Simulation summary

[HISS] monoclinic zirconium oxide (P2_1/c), arsenic at the zirconium position (As_Zr), spin magnetic moments of 1 and 0 μB in charge states 0 and -1, respectively (remark: one charge is never the lowest (negative U); such barriers missed their lab check, and real ones can be far lower): classical electron capture barrier at charge 0 from the configuration coordinate diagram = 0.80 eV, Marcus barrier for electron capture in charge state 0 = 1.18 eV
[HISS] 4H-SiC (P63mc), interstitial C next to interstitial O, net spin 0 μB at charge 0 and 1 μB at charge -1, in a metastable form at charge 0 (remark: such barriers missed their lab check, and real ones can be far lower): classical electron capture barrier at charge 0 from the configuration coordinate diagram = 0.48 eV, Marcus barrier for electron capture in charge state 0 = 0.50 eV, classical hole-capture energy barrier from the crossing of the configuration-coordinate curves, initial charge -1 = 1.41 eV, Marcus-theory energy barrier to hole capture, initial charge -1 = 1.06 eV
[r2SCAN] silicon (Si), substitutional iridium impurity (Ir_Si), spin magnetic moments of 1 and 0 μB in charge states 0 and -1, respectively (remark: one charge would lose its carrier to a band; such barriers missed their lab check, and real ones can be far lower): classical electron capture barrier at charge 0 from the configuration coordinate diagram = 0.03 eV, Marcus barrier for electron capture in charge state 0 = 0.03 eV, Marcus-theory energy barrier to hole capture, initial charge -1 = 0.88 eV
[r2SCAN] fluorite calcium fluoride, vacant calcium site (Va_Ca), spin magnetic moments of 0 and 1 μB in charge states 0 and -1, respectively (remark: one vibration describes it poorly; from an extrapolated curve; such barriers missed their lab check, and real ones can be far lower): classical hole-capture energy barrier from the crossing of the configuration-coordinate curves, initial charge -1 = 0.36 eV